Computed values

NbMoS3 in P21/m
functional: vdW-DF-cx
remark: doubtful: it includes the strain energy of another functional's geometry
formation energy: -1.09 eV per atom

SrCa3Cr4O12 in Pm
functional: PBE+U
formation energy: -2.61 eV per atom

Ta5TiC3Si3 in Cm
functional: PW91
remark: doubtful: it includes the strain energy of another functional's geometry
formation energy: -0.40 eV per atom

HfZr2SiO8 in Pmm2
functional: MACE-MPA-0 (machine-learned potential)
formation energy: -3.08 eV per atom

GeBiSbTe4 in R3m
functional: r²SCAN
remark: doubtful: it includes the strain energy of another functional's geometry
formation energy: 0.04 eV per atom

MoReC2S2 in P2/m
functional: SevenNet-l3i5 (machine-learned potential)
formation energy: 0.45 eV per atom

FeCo3Ni2 in P3m1
functional: PET-OMat-S (machine-learned potential)
formation energy: 0.01 eV per atom

CdS5 in Pmn21
functional: PET-OMat-S (machine-learned potential)
remark: doubtful: it includes the strain energy of another functional's geometry
formation energy: 0.02 eV per atom

CaCdMo2O8 in I-4
functional: GGA-PBE
remark: doubtful: it includes the strain energy of another functional's geometry
formation energy: -2.08 eV per atom

Na2V2O3F2 in C2/m
functional: PBE+U
formation energy: -2.47 eV per atom

BaSrTi2O6 (BST50) in Fm-3m
functional: GGA-PBE
formation energy: -3.11 eV per atom

Hf3S4Se2 in P-3m1, ordered P-3m1 structure with 17% unlike-atom pairs
functional: vdW-DF-cx
remark: doubtful: it includes the strain energy of another functional's geometry
formation energy: -1.61 eV per atom

Ba3Al2Pb2 in Immm
functional: vdW-DF-C09
formation energy: -0.54 eV per atom

AlB7N8 in P-6m2
functional: DFT-LDA
remark: doubtful: it includes the strain energy of another functional's geometry
formation energy: -1.30 eV per atom

CdMnTe2 in P-3m1
functional: r²SCAN
remark: not the ground state
formation energy: -0.45 eV per atom

CsCu3S2 in P-3m1
functional: r²SCAN
formation energy: -0.64 eV per atom

ZrTiN2 in P4/mmm
functional: r²SCAN
formation energy: -1.91 eV per atom

spinel MgY2Se4
functional: GGA-PBE
formation energy: -1.73 eV per atom

BaPd2As2 in P4/mmm
functional: revPBE
remark: doubtful: it includes the strain energy of another functional's geometry
formation energy: -0.73 eV per atom

SrFeNbO5 in C2/c
functional: PBE+U
formation energy: -2.77 eV per atom

BaAu2Se2 in I4/mmm
functional: PBE+D3
formation energy: -0.67 eV per atom

NbWGeSi3 in Amm2
functional: GGA-PBEsol
formation energy: -0.42 eV per atom

Sr2AgTlO4 in P4/mmm
functional: MS2
remark: doubtful: it includes the strain energy of another functional's geometry
formation energy: -1.51 eV per atom

ScTaO4 (scandium tantalate) in P-4m2
functional: GGA-PBE
formation energy: -3.03 eV per atom